[binary-encounter-Bethe (BEB) theory on Hartree-Fock orbitals with an ωB97M-V threshold] gaseous Ga(NCO)3, name: tris(isocyanato)gallium (remark: not checked against measurements): 12 eV total electron ionisation (EI) cross-section = 0.0735 Å², 15 eV total electron ionisation (EI) cross-section = 0.925 Å², 20 eV total electron ionisation (EI) cross-section = 2.89 Å², 30 eV total electron ionisation (EI) cross-section = 7.23 Å², 50 eV total electron ionisation (EI) cross-section = 11.6 Å², 70 eV total electron ionisation (EI) cross-section = 13.3 Å²
[ωB97M-V/SMD//B3LYP-D4] aqueous cleavage of the Si-Br bond of Si(SiH3)3-Br (a cluster model of silicon after a halogen's etch) by HO2⁻ (keeping its O-O bond), 3 additional explicit H₂O, etchant at 1 mol L⁻¹, associative reaction path (remark: this method missed its lab check; rough, as its top isn't a saddle): Gibbs energy of activation at 25 °C taken as the largest increase from the reactants or any preceding minimum = 30.9 kJ/mol, log10(k_Eyring/s⁻¹) per bond at 25 °C with 1 mol/L etchant = 7.4
[r2SCAN+rVV10] SiH3(NMe2) adsorbed on hydroxylated wurtzite ZnO(0001), with 5.6 bridging OH per nm², molecular adsorption, coverage 0.92 nm⁻² (remark: the slab has an unscreened polarization field; a bond of the surface opens): shortest N(adsorbate)-Zn(surface) bond length = 2.10 Å, shortest H(adsorbate)-Zn(surface) bond length = 1.73 Å, shortest Si(adsorbate)-O(surface) bond length = 1.72 Å, largest adsorption-induced change in Si-H bond length = 0.193 Å, largest adsorption-induced change in Si-N bond length = 0.150 Å, largest adsorption-induced change in C-N bond length = 0.021 Å
[harmonic transition-state theory on optB88-vdW//rev-vdW-DF2] reaction cyclo[CH(SiH2)CHCHCHCH]* → cyclo[CH(SiH)CHCHCHCH]* + H* on Si-terminated ZrSi2(021) (axes c < a < b) (remark: the same calculation in rev-vdW-DF2 missed its lab check on barriers): log10(k_1/s⁻¹), forward step, T = 200 °C = 7.8, log10(k_1/s⁻¹), forward step, T = 300 °C = 8.7, log10(k_1/s⁻¹), forward step, T = 400 °C = 9.4, log10 of the reverse rate constant in s⁻¹ at 300 °C, per site at unit coverages = 6.9
[scalar-relativistic PBE0] isolated neutral Se–Y atom pair, lowest-lying state found, measured from the free-atom dissociation limit (remark: not checked against measurements): pair potential V(r) at r = 2.2 Å = -4.444 eV
[optB88-vdW//rev-vdW-DF2] surface reaction CH3CH(CH3)CH2CH(CH3)CH3_ads → CH3CH(CH3)CH2C(CH3)CH3_ads + H_ads on single-crystal Ru(0001) (remark: not checked against measurements): energy change of the surface reaction, each species adsorbed on its own = 0.23 eV
[rev-vdW-DF2//r2SCAN+rVV10] SiO2(101) surface (α-cristobalite) bearing 4.9 OH/nm² as single silanols, reaction O-Hf(C5H5)(NMe2)2* + H2S → O-Hf(C5H5)(NMe2)(SH)* + HNMe2 (co-reactant's ligand exchange; following O-H* + HfCp(NMe2)3 → O-Hf(C5H5)(NMe2)2* + HNMe2; the grafted Hf is bonded to one O of the surface), 1.63 nm² surface cell (remark: not checked against measurements): adsorption energy of the reactant before it reacts (negative values mean binding) = -0.42 eV, reaction energy from separated reactants to separated products = -0.20 eV, overall reaction energy at the best site found, separated reactants to separated products = -0.37 eV, energy of reaction from isolated reactants to adsorbed products, before any product desorbs = -0.52 eV, ΔE_des of the gaseous product = 0.32 eV
[LAK + defect scattering theory] cubic cobalt disilicide in Fm-3m, #225, S incorporated on the Si sublattice (S_Si) (remark: not checked against measurements): residual resistivity per atomic percent in the dilute limit = 2.61 μΩ cm per at.%
[r2SCAN+rVV10] pseudomorphic Re/Nb(110), θ = 2 ML: work function Φ = 4.80 eV, closest film–substrate contact to Nb, first film layer = 2.74 Å, atoms-in-molecules (AIM) charge per atom of the first layer = -0.29 e, absolute Hirshfeld spin moment per atom of the top layer = 0.00 Bohr magnetons, d-band center of the topmost atomic layer (E_F = 0) = -0.63 eV
[HISS] a regular Zn-O bond near the interface of amorphous HfO2 on amorphous InGa3Zn2O8, 0.3 Å into the amorphous HfO2 from interface 1, total charge 0, reaction: Zn-O + H2 → Zn-H + H-O (remark: one path at one site in one model; the bonds that change differ from those named; an end point may not be fully relaxed; may include a change elsewhere in the stack; not checked against measurements): energy of the initial state with respect to the neutral site plus free H2 = 0.87 eV, E_TS relative to neutral site + H2(g) = 1.00 eV
[GGA-PBEsol] polar orthorhombic (Pca21) HfO2 with Ba on 3.12% of the cation sites and compensating vacancies on 1.56% of the O sites, (001) film at +1% biaxial strain, one quasi-random Hf31BaO63 cell, single domain, axis 1 the long one and 3 along the polarization as counted from fluorite (remark: not checked against measurements): 33 component of the piezoelectric stress tensor e = -1.64 C m⁻², 31 component of the piezoelectric stress tensor e = -2.14 C m⁻², 32 component of the piezoelectric stress tensor e = -1.70 C m⁻², 15 component of the piezoelectric stress tensor e = -0.41 C m⁻², 24 component of the piezoelectric stress tensor e = 0.49 C m⁻²
[r²SCAN] F-43m GaAs containing 3.4×10²⁰ cm⁻³ of Sn_Ga defects (1.56% of Ga sites), without spin-orbit coupling, periodic arrangement of neutral dopant atoms, undoped bulk r2SCAN cell dimensions (remark: the same calculation in HSE06 missed its lab check): theoretical change in E_g with doping (host-like valence edge to host-like conduction edge) = -0.020 eV
[r2SCAN+rVV10//rev-vdW-DF2] the reaction Al(acac)I* → Al(acac)* + I* on Al-terminated θ-CuAl2(001), acac: acetylacetonate (remark: the same calculation in rev-vdW-DF2 missed its lab check; the surface itself rearranges): activation barrier relative to the adsorbed reactant = 0.67 eV
[LDA] polar orthorhombic (Pca21) HfO2 with Y on 6.25% of the cation sites and compensating vacancies on 1.56% of the O sites, (111) film at -2% biaxial strain, one quasi-random Hf30Y2O63 cell, single domain, axis 1 the long one and 3 along the polarization as counted from fluorite (remark: not checked against measurements): clamped-film piezoelectric coefficient d33,f along the film normal = -2.48 pm/V
[r2SCAN+rVV10] β-Si3N4(0001) (NH2: 6.0 nm⁻², NH: 6.0 nm⁻²), band of the wag of NH2 bonded to Mo and Si (mixed with the twist of NH2 bonded to Mo and Si; one mode per cell) at the reacting site after the step Mo(CO)6 → Mo(CO)5* + CO, cell area 1.5 nm² (remark: the product may have lower forms): share of the assigned vibration in the band = 57 %
[PBEsol + Boltzmann transport with a constant relaxation time] hexagonal zirconium lead telluride (Zr5Pb3Te) in P6_3/mcm, #193, structure optimized with r2SCAN (remark: the same calculation in r2SCAN missed its lab check on Hall coefficients for a constant mean free path): initial slope dρ_H/dB of the ordinary Hall resistivity for B ∥ a at 295 K (negative if electron-like) = 24.3 ×10⁻¹⁰ m³/C, low-field ordinary R_H (295 K, H ∥ c) = -16.9 ×10⁻¹⁰ m³/C, orientationally averaged weak-field ordinary Hall coefficient at 295 K = 10.5 ×10⁻¹⁰ m³/C